Calculated properties

r2SCAN meta-GGA predicts that crystalline Hf3ZrN4 on amorphous HfO2, interfacial oxygen 7 nm⁻² (remark: a learned potential made the glass) has an electrode work function (WF) after interface cleavage of 5.164 eV. r²SCAN+rVV10 gives the Ag (110)/CaPtO3 (110) interface (remark: this method failed a lab check: work of separation) a work of separation (WoS) of 2.01 J/m^2. r2SCAN meta-GGA predicts that interfacial B_Si in the graded model of SiO2 on Si(001) (2D concentration of 1.69×10¹⁴ atoms per cm²) (remark: a nearly equal site gives another shift; includes band bending; an idealized interface; this method failed its lab check) has an upward shift of the SiO2 band edges relative to silicon caused by the dopant of 0.62 eV. r²SCAN+rVV10 with HSE06 band edges gives YScO3 (001) with a Sb2Se3 (100) overlayer a valence band discontinuity ΔEv (positive if higher in Sb2Se3) of 1.63 eV and a conduction band discontinuity ΔEc (positive if higher in Sb2Se3) of -3.33 eV. r²SCAN+rVV10 with HSE06 band edges gives Sr3Ti2O7 (001) with a SrSe (100) overlayer a valence band discontinuity ΔEv (positive if higher in SrSe) of 0.48 eV and a conduction band discontinuity ΔEc (positive if higher in SrSe) of -0.03 eV. r²SCAN+rVV10 gives the AlB2-type YSi2 (10-11)/Mg (0001) interface a work of separation (WoS) of 1.39 J/m^2, a shortest distance across the interface of 2.68 Å and a ΔΦ (YSi2 relative to Mg) of 0.27 eV. r²SCAN with HSE06 band edges gives the Tb/AlSb (110) contact (remark: this method failed a lab check: a barrier's change between two contacts on one III–V crystal; this method failed a lab check: a barrier's change between two nitrides or other such compounds on Si or Ge; 4f levels left out) a barrier height ΦBn of 0.69 eV and a barrier height ΦBp of 0.88 eV. r²SCAN+rVV10 with HSE06 band edges predicts that P-421m BaSe3(100) on P63mc CdS(0001)A has a valence band discontinuity ΔEv (positive if higher in BaSe3) of 0.17 eV and a conduction band discontinuity ΔEc (positive if higher in BaSe3) of -0.17 eV. r²SCAN+rVV10 with HSE06 band edges gives MoSe2 (0001) with a TiO2 (110) [P4_2/mnm] overlayer a valence band discontinuity ΔEv (positive if higher in TiO2) of -2.45 eV and a conduction band discontinuity ΔEc (positive if higher in TiO2) of -0.48 eV. r²SCAN with HSE06 band edges gives the V2H/α-Ga2O3 (0001) contact (remark: this method failed its lab check) a barrier height ΦBn of -0.17 eV and a barrier height ΦBp of 4.80 eV. HSE06 hybrid DFT predicts that interfacial gallium impurity on silicon lattice sites, Sc3Si5(11-20) on Si(001) (2D concentration of 1.12×10¹⁴ atoms per cm²) (remark: the reference site may not be converged; a lone dopant may differ; an idealized interface; the same calculation in r2SCAN failed its lab check) has an impurity energy at the interface relative to the Si interior of -1.22 eV, a bulk-to-interface segregation energy ΔE_seg (Sc3Si5 bulk reference) of -0.05 eV and a relative solute energy in bulk Sc3Si5 (solute in bulk Si taken as zero) of -1.17 eV. r2SCAN meta-GGA predicts that the YCu5/GaAs (100) contact has an interface energy of 0.19 J/m^2.